Computed values

Crystal  Case  Functional  Remark  Closest manganese–zinc distance, charge state +1 [Å]  Closest manganese–zinc distance, charge state 0 [Å]
Te1 Zn1  Mn_i center  DD-RSH-CAM  the guest may have taken a host atom's site  2.66  2.61